First-principles data

- PdNbO4 (P21/c): r2SCAN E_f -1.8 eV atom⁻¹
- Mg4BeSi5F30 (P1): G0W0 with the Bethe-Salpeter equation (from r2SCAN) calculated G0W0+BSE optical gap 11.80 eV, G0W0-BSE energy of the first direct exciton 11.80 eV, calculated exciton binding energy Eb accounted for in the optical band gap 1.53 eV
- BaY2TiO6 (R3): r2SCAN E_f -3.5 eV atom⁻¹
- BiAlO3 (Cm): optB86b-vdW magnetic moment per atom 0.0 Bohr magnetons per atom
- Zn2InO4 (P-1): r2SCAN E_f -1.5 eV atom⁻¹
- NiPd6Hg5 (P4/mmm): r2SCAN crystallographic density Dx 14.04 g/cm³, energy relative to competing phases 33 meV/atom, cohesive energy of the solid 2.81 eV atom⁻¹, DOS(EF) 0.32 per eV per atom
- Ni3SnTeO8 (R-3m): r2SCAN+U volume 12 Å^3/atom
- NiPd2Cu (I4/mmm): r2SCAN volume 13 Å^3/atom
- K4PbO3(O2) (P-1), (110) surface: r2SCAN γ_surf 0.4 J m⁻²
- RbBaNbO4 (P21/c): r2SCAN crystallographic density Dx 4.69 g/cm³, energy relative to competing phases -6 meV/atom, cohesive energy of the solid 5.80 eV atom⁻¹
- VNi3 (Pmmn): r2SCAN crystallographic density Dx 8.68 g/cm³, cohesive energy of the solid 4.88 eV atom⁻¹, DOS(EF) 0.792 per eV per atom
- Ag2Bi4Te7 (P21/m), without spin polarization: r2SCAN+rVV10 volume 31 Å^3/atom
- Sr2ScRuO6 (P21/c): r2SCAN E_f -2.8 eV atom⁻¹
- ScSn2Bi3 (P4/nmm): r2SCAN+rVV10 E_f -0.1 eV atom⁻¹
- La2NbO4 (Cm): r2SCAN crystallographic density Dx 6.64 g/cm³, energy relative to competing phases 96 meV/atom, cohesive energy of the solid 6.87 eV atom⁻¹, DOS(EF) 0.12 per eV per atom
- Ta3Mo3ReOs (Ia-3): r2SCAN crystallographic density Dx 15.40 g/cm³, energy relative to competing phases 119 meV/atom, cohesive energy of the solid 7.29 eV atom⁻¹, DOS(EF) 0.41 per eV per atom
- ordered Rb0.5Li0.5Cl (P3121): PBE0 E_f -2.0 eV atom⁻¹
- Ba3Cu2O5 (Cmcm): r2SCAN crystallographic density Dx 6.10 g/cm³, energy relative to competing phases 7 meV/atom, cohesive energy of the solid 4.86 eV atom⁻¹
- Mn2B5 (C2/m), (11-2)-oriented surface, without spin polarization: PBEsol electron work function 5.2 eV
- Bi2AlO5 (Pmc21), without spin polarization: r2SCAN+U+rVV10 crystallographic density Dx 8.20 g/cm³
- LiAuTe (F-43m): r2SCAN+rVV10 E_f -0.6 eV atom⁻¹
- tetragonal BaTiO3 (P4mm): G0W0 with the Bethe-Salpeter equation (from r2SCAN) (remark: estimated for the indirect exciton, with the direct one at 3.69 eV) calculated G0W0+BSE optical gap 3.19 eV; vs experiment: band gap = 3.3 eV (n-type)
- Ca2ZrO3 (I4/mmm): r2SCAN E_f -2.9 eV atom⁻¹
- potassium ferrite (Pna21): HSE06 calculated band-gap energy 4.7 eV